First-principles data

Ba2MgBiSb in Cmc21, at 600 K by r²SCAN+rVV10 -> median free path of the heat carriers 14 nm, median vg of heat-carrying phonons 1.4 km s⁻¹, τ_median of heat-conducting phonons 8.2 ps
alpha-trilithium nitride, hole transport by r²SCAN with spin–orbit coupling -> 900 K Seebeck coefficient when doped to 1e+18 carriers per cubic centimeter 783 μV/K, 900 K Seebeck coefficient when doped to 1e+19 carriers per cubic centimeter 587 μV/K, 900 K Seebeck coefficient when doped to 1e+20 carriers per cubic centimeter 390 μV/K, 900 K Seebeck coefficient when doped to 1e+21 carriers per cubic centimeter 203 μV/K
monoclinic CsAsOF4 in P21/c, #14, at 300 K by r²SCAN -> intragrain lattice thermal conductivity along a for a grain size of 100 nm 0.45 W m⁻¹ K⁻¹, single-grain lattice thermal conductivity κl (b axis, 100 nm grain) 0.54 W m⁻¹ K⁻¹, single-grain lattice thermal conductivity κl (c axis, 100 nm grain) 0.51 W m⁻¹ K⁻¹
hexagonal AuAgY2Se4 in P-6m2, #187 by r²SCAN and r²SCAN+rVV10 (remark: has imaginary modes) -> electronic dielectric constant 5.88, vibrational part of the static dielectric constant 3.75, refraction index 2.43, optical birefringence 0.331, reflectivity below the band gap 0.173, electronic polarisability 35.3 Å³ per formula unit
orthorhombic K2SiP2 in Ibam, #72 by r²SCAN+rVV10 -> rms displacement of K along the a axis at 298 K 0.145 Å, square root of the b-axis mean-square displacement of K at 298 K 0.145 Å, 298 K rms displacement ⟨u_c²⟩^(1/2) of potassium atoms 0.153 Å, rms displacement of Si along the a axis at 298 K 0.106 Å, square root of the b-axis mean-square displacement of Si at 298 K 0.108 Å, 298 K rms displacement ⟨u_c²⟩^(1/2) of silicon atoms 0.094 Å
rhombohedral MgRb4F6 in R-3c, #167, at 300 K by r²SCAN -> median free path of the heat carriers 11 nm, median vg of heat-carrying phonons 1.9 km s⁻¹, τ_median of heat-conducting phonons 4.4 ps
hexagonal indium(II) sulfide in P63/mmc, #194 by r²SCAN+rVV10 -> mean phonon frequency ⟨ω⟩ for In atoms 119 1/cm, mean phonon frequency ⟨ω⟩ for S atoms 247 1/cm
monoclinic lanthanum diarsenide in P21/c, #14, at 600 K by r²SCAN+rVV10 -> κL along a 2.5 W m⁻¹ K⁻¹, phonon thermal conductivity along b 2.0 W m⁻¹ K⁻¹, lattice thermal conductivity along the c axis 2.3 W m⁻¹ K⁻¹
Ba4HfS6 in R-3c, at 300 K by r²SCAN+rVV10 -> phonon frequency at which cumulative κ_lat reaches 50% of the total 33 1/cm, phonon frequency at which cumulative κ_lat reaches 90% of the total 94 1/cm
orthorhombic copper gallium disulfide in Pmn21, #31, hole transport by r²SCAN with spin–orbit coupling (remark: The undoped crystal's own electrons and holes change the coefficient by 10 μV/K or more up to 10¹⁹ per cm³ at 300 K, up to 10²⁰ at 600 K and up to 10²⁰ at 900 K, and the second set's often at heavier doping and lower temperature too. Those values, of which some even have their sign reversed, hang on the gap, and on giving electrons and holes the same relaxation time. r2SCAN can close a real gap. HSE06 gives these bands a gap of 0.73 eV) -> maximum PF/τ at room temperature 7.7 ×10¹⁰ W/(m K² s), maximum PF/τ at 600 K 14 ×10¹⁰ W/(m K² s), maximum PF/τ at 900 K 18 ×10¹⁰ W/(m K² s)
trigonal Sn2TiBa3O9 in P-3m1, #164, hole transport by r²SCAN with spin–orbit coupling -> 900 K Seebeck coefficient when doped to 1e+18 carriers per cubic centimeter 838 μV/K, 900 K Seebeck coefficient when doped to 1e+19 carriers per cubic centimeter 639 μV/K, 900 K Seebeck coefficient when doped to 1e+20 carriers per cubic centimeter 441 μV/K, 900 K Seebeck coefficient when doped to 1e+21 carriers per cubic centimeter 243 μV/K
AlB2-type ScB2 in P6/mmm, at 600 K by r²SCAN -> third-order force as a percentage of the second-order force for classical thermal displacements 18, four-phonon scattering as a percentage of all scattering of heat-carrying phonons 5, Wigner coherence term as a percentage of total κL 1